1. a-InGaZnO4 cooled at a rate of 270 × 10¹² K/s, O atom (bonded to 2 Ga and 1 Zn; to 1 In, 2 Ga and 1 Zn without the defect; 2.09 Å from the defect) at interstitial H (charge +1; as a hydroxyl; nearest metals Zn at 2.4 Å, Zn at 2.5 Å, Ga at 2.6 Å, In at 2.8 Å and Zn at 2.8 Å): r2SCAN (remark: not checked against measurements; a learned potential made the glass; includes a lasting rearrangement of the glass; without the cell's charged background, about 0.2 eV higher per unit of positive charge; with the core hole its sign may differ) initial-state O 1s core-level binding energy shift relative to the O average in the defect-free film 0.00 eV, O 1s BE shift (initial state only, same atom, defective minus pristine) -0.37 eV